Computed values

According to HSE06 on r²SCAN geometries, an O atom (bonded to 1 In, 1 Ga and 1 Zn; to 1 In, 1 Ga and 2 Zn without the defect; 3.28 Å from the defect) at an O vacancy (charge +2; the missing O was bonded to 1 In, 1 Ga and 2 Zn; nearest metals Ga at 2.0 Å, Zn at 2.1 Å, Zn at 2.2 Å, In at 2.4 Å and Ga at 3.5 Å) in amorphous InGaZnO4 (remark: such values missed their lab check; a learned potential made the glass) has a ¹⁷O quadrupolar coupling constant C_Q of 4.41 MHz.